DFT results

ScSb3Se4Te2, two-dimensional crystal, +3% in-plane uniaxial strain perpendicular to the shortest lattice vector
functional: r2SCAN
remark: doubtful
valence band maximum below the vacuum level: 5.9 eV

LiNbTe2 (#194)
functional: MN12-SX
calculated energy gap: 1.0 eV

HfO (#189), ε_[11-20] = -3%, uniaxial
functional: PBEsol
calculated energy gap: 0.0 eV

ZrAgSn (#189)
functional: PBEsol
bulk modulus: 112 GPa

URuSn5 (#123)
functional: PBEsol+SOC
D(E) averaged from about 0.2 eV below to about 0.2 eV above EF: 1.241 states/eV per atom
maximum local spin moment: 1.700 μ_B
largest magnitude of the atomic orbital moment μL: 2.083 μ_B

H-type La2Si2O7 (P-1)
functional: r2SCAN
remark: without LO-TO splitting
highest-frequency Γ mode without LO–TO splitting: 1031 cm-1

ordered AuInTe0.25Se1.75 (#6)
functional: LDA
calculated energy gap: 1.2 eV

SiSe2 (#164)
functional: rVV10
crystal density: 4.616 g/cm³
mean NN distance: 2.511 Å
lattice parameter a: 3.549 Å
c lattice constant: 6.135 Å
shortest Si nearest-neighbor distance: 2.511 Å
lab value: SiSe2 (Ibam): density 3.65 g/cm³

Tl2AgSb (#38)
functional: PBEsol
D(E) averaged from about 0.2 eV below to about 0.2 eV above EF: 0.328 states/eV per atom

MgHg2S3 (Cc)
functional: HSE06
lattice parameter a: 7.141 Å
b: 12.37 Å
c lattice constant: 7.165 Å
crystal density: 5.814 g/cm³
mean NN distance: 2.489 Å
conventional unit cell angle β: 109.6 deg

BaHSeBr (#186)
functional: revTPSS
formation energy per atom: -1.4 eV atom⁻¹

C3H5NTe2 (#2)
functional: HSE06+D3(BJ)
bulk modulus: 10 GPa